crystal	space group	functional	r2SCAN Reuss-averaged bulk modulus at 300 K [GPa]
CuMgScS3	R3m	r²SCAN+rVV10, Reuss's bound at 300 K	81
HoAl2	Fd-3m	r²SCAN, Reuss's bound at 300 K	84.7
Li2NbO2F	#194	r²SCAN, Reuss's bound at 300 K	119
BeSiO3	Aem2	r²SCAN, Reuss's bound at 300 K	87
ThMnSbN	#129	r²SCAN+rVV10, Reuss's bound at 300 K	71
D022 NbAl3	-	r²SCAN, Reuss's bound at 300 K	131.7
TlUO3	#221	r²SCAN, Reuss's bound at 300 K	144